{"compound": "HfO2 in the tetragonal P42/nmc phase with 3.12% magnesium and 6.25% niobium substitution on the cation sublattice", "system": "stress-free, one quasi-random Hf29Nb2MgO64 cell", "method": "r2SCAN+rVV10", "remark": "the cell is held, and may deform if free", "effective infrared-active mode frequency [1/cm]": 159}